DFT results

When TaZr₂ScO₈ (I4̄) is calculated with DFT-PBE, the hole mass (harmonic mean over directions) is 1.786 m_e.
When an atomically thin sheet of Ga₄Se₃S (Cm) (number of layers: 1) is calculated with DFT (LDA) (remark: doubtful), the electron affinity is 3.96 eV.
We ran DFT (LDA) on the (100) surface of C49 TiSi2 (Cmcm) (3.5 Å film) and found that its work function is 4.57 eV. Measurements on TiSi2 (Fddd) find a work function of 3.95 eV.
When CuPt-ordered Ga2PAs (R3m) is calculated with DFT-r2SCAN, the volume is 21.7 Å³ per atom.
When a slab model of the (001) surface of CsCl (ca. 14 Å thick, outermost cesium exchanged for thallium) is calculated with optB88-vdW (remark: doubtful), the electron affinity is 4.51 eV.
When Ni₂SrAs₂(100) (I4/mmm) (thickness t = 4.2 Å) is calculated with SevenNet-l3i5 (machine-learned potential), the surface energy is 0.79 J/m².
We ran r²SCAN+rVV10 on tetragonal ZrO₂(100) (thickness t = 7.2 Å) and found that its ionization energy is 6.18 eV.
We ran DFT (LDA) on a neutral vacant Ge site (VGe) in Cu₂SrGe₂ (I4/mmm) (25-atom supercell, referenced to the pure elements) (remark: doubtful: it includes the strain energy of another functional's geometry) and found that its formation energy is 2.31 eV.
We ran LAK on SnSiO₄(100) (P4̄2₁m) (thickness t = 4.5 Å) (remark: doubtful: it includes the strain energy of another functional's geometry) and found that its surface energy is 0.48 J/m².
We ran DFT-PBEsol on a neutral Zn self-interstitial (Znᵢ) in ZnMgSe₂ (P3m1) (36-atom supercell, referenced to the pure elements) and found that its formation energy is 2.02 eV.
We ran DFT (LDA) on a neutral Bi vacancy in Bi2O2Se (I4/mmm) (25-atom cell) (remark: doubtful: the moment doesn't fit the electron count, so bands are partly filled on this k-mesh) and found that its calculated widest gap near the Fermi level is 0.942 eV and its calculated gap between filled and empty levels is 0.000 eV.
We ran PW91 on NiRuSi₄(101) (P4/mmm) (thickness t = 6.4 Å) and found that its work function is 4.93 eV.